Calculated properties

## InGaZnO<sub>4</sub> (amorphous, low density, 5.24 g/cm³), O atom (bonded to 1 In and 2 Ga; 2.90 Å from the defect) at interstitial H (charge +1; as a hydroxyl; nearest metals Ga at 2.4 Å, Ga at 2.5 Å, Ga at 2.5 Å, Ga at 2.6 Å and Zn at 2.8 Å)
HSE06 on r2SCAN geometries results
remark: such values missed their lab check; a learned potential made the glass
quadrupole coupling C_Q of ¹⁷O: 5.11 MHz

## BN (F-43m), interstitial N, charge +1, spin 1, about D2d symmetry, nucleus: B with 4 N at 1.55 to 1.59 Å, 2.87 Å from the atom with the most spin, mean of 8 alike
HSE results
remark: in a test radical the isotropic part was over 25% off the all-electron value
principal ¹¹B hyperfine value (smallest in size): -0.58 MHz
principal ¹¹B hyperfine value (middle in size): -0.78 MHz
principal ¹¹B hyperfine value (largest in size): 1.56 MHz
core-polarization part of the isotropic ¹¹B hyperfine coupling: 0.06 MHz

## [Au(C<sub>3</sub>H<sub>4</sub>N<sub>2</sub>)(OH)(H<sub>2</sub>O)<sub>2</sub>]2+ cation in aqueous media, square planar, singlet, ligand bound by 1 ring N, protonated at ring N; ligand, in any protonation state: imidazole
ωB97M-V/SMD//B3LYP-D4 with no outer waters results
intrinsic atomic orbital charge on Au: 1.49 e
intrinsic atomic orbital charge on the imidazole ligand: 0.45 e
mean intrinsic atomic orbital charge per water ligand: 0.24 e
intrinsic atomic orbital charge on the hydroxide ligand: -0.42 e
intrinsic atomic orbital charge on the most positive H: 0.466 e

## amorphous HfSiO4, one H2 molecule
PBE0-D3(BJ) on r2SCAN+rVV10 geometries results
remark: not checked against measurements; a learned potential made the glass; in some cells the top is approximate, as no saddle converged
barrier to permeation (highest point of the easiest path through the glass, relative to the free gas, median over 5 cells): 0.53 eV
barrier to diffusion (highest point of the easiest path through the glass, relative to the lowest site, median over 5 cells): 0.72 eV

## iridium (Fm-3m), hop of a single Pt impurity into an adjacent Ir vacancy, 2.72 Å jump with fractional vector 0, 0.5, 0.5
RPBE results
remark: not checked against measurements
energy barrier: 1.80 eV

## gas-phase reaction Ti(CH3)2Cp2 → Ti(CH2)Cp2 + CH4
r2SCAN+rVV10//PBE0-D3(BJ) results
remark: not checked against measurements
reaction enthalpy at 298 K: 92.7 kJ/mol

## shorted KNbO<sub>3</sub> FeCAP (P4mm phase, (001) orientation) with SrO-terminated SrNbO<sub>3</sub>(001) on both sides, 17 cation planes thick, ending in NbO2, cubic perovskite SrNbO3 strained to fit the film, abrupt single-domain model
r2SCAN+rVV10 results
remark: not checked against measurements; sensitive to the k-mesh; carriers spilled into the film in r2SCAN+rVV10, so barriers and fields reflect a pinned band edge, not the interface; rough, as the potential in the film isn't linear
out-of-plane electric field in the film (negative if it opposes the polarization): 0.3 MV/cm

## rock salt Ga0.75Sc0.25N with In on 8.33% of the cation sites, stress-free, one quasi-random Ga32Sc12In4N48 cell
r²SCAN results
remark: not checked against measurements
lattice constant a: 4.339 Å

## alpha-quartz SiO2 (P3221), C on O's site next to Ge on Si's site, charge -1, spin 1/2, about C1 symmetry, nucleus: O with 2 Si at 1.59 to 1.63 Å, 2.76 Å from the atom with the most spin
HSE results
isotropic ¹⁷O hyperfine coupling a: -6.61 MHz
axial ¹⁷O hyperfine coupling b (A∥ = a + 2b): -1.33 MHz
quadrupole coupling eQVzz/h of ¹⁷O: -5.15 MHz
field-gradient asymmetry η: 0.32
net spin on the atom (in its Voronoi cell): 0.008 electrons
net s spin on the atom (in its PAW sphere): 0.001 electrons

## amorphous In-Ga-Zn oxide (In:Ga:Zn = 2:2:1), Zn atom (bonded to 5 O at 1.97 to 2.34 Å), defect-free, quenched sample 1
r2SCAN with semicore states results
remark: such values missed their lab check; a learned potential made the glass; the sign means little, as η is near 1
quadrupole coupling C_Q of ⁶⁷Zn: 18.6 MHz

## junction of amorphous HfO<sub>2</sub> and amorphous SiO<sub>2</sub> between TiN(001) slabs with its oxygen content raised by 1.7 atoms per square nanometer, O atom (bonded to 4 Hf at 2.08 to 2.49 Å; 3.6 Å from the defect's centre; 4.1 Å into the amorphous HfO2 from the electrode's outer plane) at interstitial N (2.1 Å into the amorphous HfO2 from the electrode's outer plane) in a stack
LAK ΔSCF on r2SCAN geometries results
remark: atoms' shifts narrowly missed their lab check; one small model of the interface; includes a wider rearrangement of the stack
core-level O 1s binding-energy shift (relative to the same atom without the defect): -0.46 eV

## gas-phase reaction AlH2(CH3) → Al(CH3) + H2
transition-state theory on ωB97M-V//PBE0-D3(BJ) with Lindemann falloff results
remark: this method missed its lab check on main-group rates
log10 of the rate constant in s⁻¹ (300 °C, in 100 Pa of N2): -13.3

## capture of a free electron by vapor-phase Si(O)H(OH) with dissociation to Si(O)H⁻ + OH
ωB97M-V//ωB97X-D3(BJ) results
remark: not checked against measurements
thermochemical threshold energy at 0 K: 3.39 eV

## overlayer of Al<sub>2</sub>O<sub>3</sub> on (001)-oriented In<sub>0.5</sub>Ga<sub>0.5</sub>As terminated by arsenic atoms, As atom (bonded to 2 Al at 2.47 to 2.51 Å, 1 In at 2.66 Å and 1 Ga at 2.70 Å; 0.6 Å into the In0.5Ga0.5As from the interface) in a stack
HSE06 ΔSCF results
remark: atoms' shifts narrowly missed their lab check; one small model of the interface; the alloy is an ordered stand-in
core-level As 3d binding-energy shift (relative to the mean line inside the In0.5Ga0.5As): 0.57 eV

## F on O's site in a stack of amorphous Al2O3 between W(110) electrodes with 6.2 more O per nm², 1.8 Å from the electrode's outer plane at interface 1, at a site bonded to 1 Al + 3 W, 8.8×10¹³ per cm²
LAK results
remark: one site in one model; the defect moves or rebonds away from this site; unstable Bader basins
number of Bader electrons that the electrode gains from the defect: 0.51
Bader charge of the F atom: -0.87 e

## a-HfO<sub>2</sub>/a-In<sub>3</sub>GaZn<sub>2</sub>O<sub>8</sub> interface with a nearby oxygen vacancy, 1.4 Å into the amorphous HfO2 from interface 2, total charge 0, reaction: the O vacancy + H2 → 2 H on its cations
r2SCAN + transition-state theory with a kT/h prefactor results
remark: one path at one site in one model; the H2 is bound to the site; not checked against measurements
log10 of the zero-point-corrected reverse rate per second (at 125 °C): -3.2
log10 of the zero-point-corrected reverse rate per second (at 400 °C): 3.6

## H-passivated InP(001) with a 2×2 reconstruction, reaction Mg(C5H5)2(g) + H* → MgC5H5* + C5H6(g) (exchange with a surface group; the molecule's C atom bonds to the surface group's H atom, and the rest of the molecule stays on the surface) at a surface P atom, one H on each dimer, 1.39 nm² cell
RPBE//r2SCAN+rVV10 results
remark: not checked against measurements
adsorption energy before reaction (negative if bound): 0.52 eV
reaction energy (from the separated reactants to the separated products): 0.16 eV
reaction energy (from the separated reactants to the adsorbed products, before desorption): 0.98 eV
desorption energy of the gaseous product: -0.82 eV

## O vacancy with 2 Al in place of Hf and Zr beside it near the interface of orthorhombic Hf0.5Zr0.5O2(100) on amorphous SiO2, 0.3 Å into the orthorhombic Hf0.5Zr0.5O2 from interface 1
HISS results
remark: one site in one model; one charge is only metastable; the same calculation in HSE06 missed its lab check
transition level above valence band of orthorhombic Hf0.5Zr0.5O2 (0/-1): 6.48 eV

## the gas-phase ion-pair formation e⁻ + GeH2(NH2)2 → GeH(NH2)2⁺ + H⁻ + e⁻
r2SCAN-D4//ωB97X-D3(BJ) results
remark: not checked against measurements
thermochemical threshold energy at 0 K: 8.97 eV

## polar orthorhombic (Pca21) ZrO2 with Nb on 12.5% of the cation sites and N on 6.25% of the anion sites, stress-free, one quasi-random Zr28Nb4O60N4 cell, single domain, axis 1 the long one and 3 along the polarization as counted from fluorite
r2SCAN+rVV10 results
remark: not checked against measurements
piezoelectric constant d33: -1.7 pm/V
piezoelectric constant d31: -4.0 pm/V
piezoelectric constant d32: -3.4 pm/V
piezoelectric constant d15: -4.3 pm/V
piezoelectric constant d24: 9.7 pm/V
piezoelectric constant d33,f of a clamped film (along c): -3.99 pm/V

## reactant complex of the gas-phase reaction Hf(CH3O)(MeCp)2(CH3) + SiH3NHSiH3 → Hf(N(SiH3)2)(MeCp)2(CH3) + CH3OH, singlet; second reactant: a molecular model of an imide bridge; surface modeled: silicon nitride
ωB97X-D3(BJ) results
H-O distance (bond that the reaction forms): 1.94 Å
H-O Mayer bond order (bond that the reaction forms): 0.04

## gaseous Ni(C2Me2)(CO)3⁻, doublet, in loosely held pieces, anion of: (2-butyne)tricarbonylnickel
ωB97X-D3(BJ) results
Hirshfeld charge on the Ni atom: -0.19 e
Hirshfeld spin population on the Ni atom: 0.09

## Σ75 (7-51)[11-2] symmetric tilt grain boundary in fcc Rh
r²SCAN results
remark: this method missed its lab check
grain boundary energy: 1.392 J/m²
excess volume per area: 0.27 Å

## bare monoclinic HfO2(-111), C atom (bonded to 3 H and C; 2.2 Å above the adsorbate-free surface's top heavy atom; one of 2 alike) of intact adsorbed GaEt3, coverage 0.76 per nm²
r2SCAN on r2SCAN+rVV10 geometries results
Bader charge of C (ground state): 0.05 e
Bader charge of C (with the core hole, counting its charge): -1.08 e
adsorbate's gain of Bader electrons with the core hole (which overstates the charge transfer): 0.09
range of the initial-state C 1s shifts over the like atoms (highest less lowest): 0.08 eV